{"compound": "clean Ru(0001)", "system": "reaction TiCl4 → TiCl3* + Cl* (dissociative adsorption), 1.01 nm² slab cell", "method": "r2SCAN+rVV10", "remark": "other bonds change too", "ΔZPE of reaction (separated reactants → product) [eV]": 0.00}
{"compound": "amorphous SiO2 with 4.1 OH per nm²", "system": "band of the Si-O stretch of OH bonded to Si (mixed with the bend of OH bonded to Si; motion of the slab's own bonds; the highest in wavenumber of 3 such; one mode per cell) at the reacting site after the step O-SiHCl2* + H2O → O-SiHCl(OH)* + HCl (earlier: SiHCl3 binds at O-H and loses Cl as HCl), 1.5 nm² cell", "method": "rev-vdW-DF2", "remark": "such values missed their lab check in r2SCAN+rVV10; one small patch, and a learned potential made the glass; the product may have lower forms", "harmonic vibrational wavenumber ν̃ [cm-1]": 1001}
{"compound": "Ge-Si bond breaking by H2O in the water-solvated GeH(SiH3)F-SiH3 cluster model of SiGe", "system": "3 additional explicit water molecules, pure water, associative mechanism", "method": "ωB97M-V/SMD//B3LYP-D4", "remark": "this method missed its lab check; the change with temperature is unreliable; ωB97M-V's barriers for Ge and SiGe are far above those from measured etch rates", "ΔG‡ at 80 °C (maximum rise in G from the reactants or any prior minimum) [kJ mol⁻¹]": 172.3, "lg(k/s⁻¹) per bond from Eyring theory in pure H2O at 80 °C": -12.6, "ΔG‡ at 160 °C (maximum rise in G from the reactants or any prior minimum) [kJ mol⁻¹]": 185.0, "lg(k/s⁻¹) per bond from Eyring theory in pure H2O at 160 °C": -9.3}
{"compound": "beta-N4Si3", "space_group": "P63/m", "system": "C_Si-H_i associate, charge -1, Cs symmetry, local vibrational mode: the 2nd highest of 4 found about its light atoms, a bend or wag of H across its bond to C", "method": "PBEsol at r2SCAN's lattice", "remark": "the defect has a further local mode, which wasn't calculated", "ω_harm [cm-1]": 1359}